{"compound": "SnSiO4", "space_group": "Cmmm", "system": "(010) surface, 6.5 Å film", "method": "PBEsol+D3", "remark": "doubtful: it includes the strain energy of another functional's geometry", "surface formation energy [J m⁻²]": 1.3}
{"compound": "NbTaCN(112̄0) slab", "space_group": "No. 160", "system": "7.8-Å-thick slab", "method": "PBEsol", "surface formation energy [J m⁻²]": 3.0}
{"compound": "CrB-type SrSi(001) slab", "system": "12.1-Å-thick slab", "method": "PBEsol", "remark": "doubtful: it includes the strain energy of another functional's geometry", "surface formation energy [J m⁻²]": 0.7}
{"compound": "NaYO2", "space_group": "R-3m", "system": "(11-20) surface, 3.4 Å film", "method": "PBE", "surface formation energy [J m⁻²]": 1.1}
{"compound": "AgAu(101̄0) slab", "space_group": "No. 166", "system": "5.1-Å-thick slab", "method": "MACE-MPA-0 (machine-learned potential)", "surface formation energy [J m⁻²]": 0.8}
{"compound": "HfSiC2", "space_group": "P3m1", "system": "(11-20) surface, 5.0 Å film", "method": "PBE", "remark": "doubtful: it includes the strain energy of another functional's geometry", "surface formation energy [J m⁻²]": 1.9}
{"compound": "ordered Sn₀.₅Ge₀.₅O₂(100) slab", "space_group": "No. 113", "system": "9.2-Å-thick slab", "method": "RPBE", "remark": "doubtful: it includes the strain energy of another functional's geometry", "surface formation energy [J m⁻²]": 0.6}
{"compound": "In2AlPAs2", "space_group": "Imm2", "system": "(010) surface, 6.2 Å film", "method": "r²SCAN", "surface formation energy [J m⁻²]": 0.7}
{"compound": "hexagonal WN(112̄0) slab", "space_group": "No. 187", "system": "10.0-Å-thick slab", "method": "PBE", "surface formation energy [J m⁻²]": 1.7}
{"compound": "ordered W₀.₅Mo₀.₅(010) slab", "space_group": "No. 65", "system": "11.1-Å-thick slab", "method": "EAM (force field)", "surface formation energy [J m⁻²]": 2.4}
{"compound": "PtZrGe(110) slab", "space_group": "No. 216", "system": "4.3-Å-thick slab", "method": "PBE", "remark": "doubtful: it includes the strain energy of another functional's geometry", "surface formation energy [J m⁻²]": 1.7}
{"compound": "InAl3AsBi3", "space_group": "Cm", "system": "(010) surface, 11.1 Å film", "method": "PBEsol", "surface formation energy [J m⁻²]": 0.4}
{"compound": "Al₆Co(001) slab", "space_group": "No. 71", "system": "9.8-Å-thick slab", "method": "MEAM (force field)", "surface formation energy [J m⁻²]": 1.0}
{"compound": "FeHfSe(110) slab", "space_group": "No. 216", "system": "8.1-Å-thick slab", "method": "PET-OMAD-S (machine-learned potential)", "surface formation energy [J m⁻²]": 1.3}
{"compound": "rocksalt ScS(110) slab", "system": "9.1-Å-thick slab", "method": "LDA", "remark": "doubtful: it includes the strain energy of another functional's geometry", "surface formation energy [J m⁻²]": 1.3}
{"compound": "Bi₂Ni₂TiMg(112̄0) slab", "space_group": "No. 160", "system": "8.6-Å-thick slab", "method": "PBE", "surface formation energy [J m⁻²]": 1.1}
{"compound": "body-centered tetragonal In(001) slab", "system": "9.1-Å-thick slab", "method": "optB88-vdW", "surface formation energy [J m⁻²]": 0.5, "observed": "In (I4/mmm): mean surface energy = 0.63 J/m² (generally measured just below the melting point)"}
{"compound": "ordered IrGe₀.₅Si₀.₅(100) slab", "space_group": "No. 4", "system": "4.8-Å-thick slab", "method": "SevenNet-l3i5 (machine-learned potential)", "surface formation energy [J m⁻²]": 1.0}
{"compound": "ordered Mg₀.₅Zn₀.₅O(112̄0) slab", "space_group": "No. 156", "system": "8.2-Å-thick slab", "method": "rigid-ion Morse (force field)", "surface formation energy [J m⁻²]": 1.3}
{"compound": "ordered Zr₀.₅Ti₀.₅O₂(100) slab", "space_group": "No. 12", "system": "15.2-Å-thick slab", "method": "rigid-ion Morse (force field)", "surface formation energy [J m⁻²]": 1.6}
{"compound": "Hf3Sb", "space_group": "P63/mmc", "system": "(0001) surface, 5.2 Å film", "method": "PBEsol", "remark": "doubtful: it includes the strain energy of another functional's geometry", "surface formation energy [J m⁻²]": 1.4}
{"compound": "La₂SO₆(001) slab", "space_group": "No. 15", "system": "4.0-Å-thick slab", "method": "PBEsol", "surface formation energy [J m⁻²]": 0.8}
{"compound": "ordered In₀.₂₅Ga₀.₇₅As₀.₇₅Sb₀.₂₅(010) slab", "space_group": "No. 8", "system": "8.3-Å-thick slab", "method": "WC", "remark": "doubtful: it includes the strain energy of another functional's geometry", "surface formation energy [J m⁻²]": 0.5}
{"compound": "wurtzite GaAs(101̄0) slab", "space_group": "No. 186", "system": "10.4-Å-thick slab", "method": "PET-OMat-S+D3(BJ) (machine-learned potential)", "surface formation energy [J m⁻²]": 0.7, "observed": "GaAs (zinc-blende, F-43m): surface energy = 0.86 J/m² ((110) face)"}
{"compound": "CsCl-type CdSr(110) slab", "system": "8.4-Å-thick slab", "method": "SevenNet-0 (machine-learned potential)", "surface formation energy [J m⁻²]": 0.3}
{"compound": "GaAl4Sb5", "space_group": "Imm2", "system": "(100) surface, 8.7 Å film", "method": "r²SCAN", "remark": "doubtful: it includes the strain energy of another functional's geometry", "surface formation energy [J m⁻²]": 0.6}
{"compound": "stishovite (SiO₂)", "space_group": "No. 136", "system": "(001) facet, 6.7-Å-thick slab", "method": "r²SCAN", "surface formation energy [J m⁻²]": 3.1, "observed": "SiO2 (amorphous): mean surface energy = 0.259 J/m² (296 K, surface in air, HF solution calorimetry)"}
{"compound": "MnNiP", "space_group": "Pnma", "system": "(010) surface, 6.9 Å film", "method": "LDA", "remark": "doubtful: it includes the strain energy of another functional's geometry", "surface formation energy [J m⁻²]": 2.3}
{"compound": "wurtzite InAs(101̄0) slab", "space_group": "No. 186", "system": "3.7-Å-thick slab", "method": "SevenNet-l3i5 (machine-learned potential)", "surface formation energy [J m⁻²]": 0.4, "observed": "InAs (F-43m): surface energy = 0.43 J/m² (single crystal, (110) face, indentation)"}
{"compound": "KAuS", "space_group": "Cmcm", "system": "(100) surface, 9.4 Å film", "method": "r2SCAN+D4", "surface formation energy [J m⁻²]": 0.3}
{"compound": "Ti₂NCl(112̄0) slab", "space_group": "No. 187", "system": "7.5-Å-thick slab", "method": "PET-OMAD-S (machine-learned potential)", "surface formation energy [J m⁻²]": 1.2}
{"compound": "Ru2Pt", "space_group": "Immm", "system": "(010) surface, 5.7 Å film", "method": "SevenNet-l3i5 (machine-learned potential)", "surface formation energy [J m⁻²]": 2.5}